Simulation summary

scheelite-type HfGeO$_4$, (001) surface, 7.8 Å thick film; PBEsol; electron affinity χ: 3.90 eV
GeSi$_2$N$_4$ (P2$_1$/m, no. 11), (010) surface, 5.9 Å thick film; r2SCAN; electron affinity χ: 4.38 eV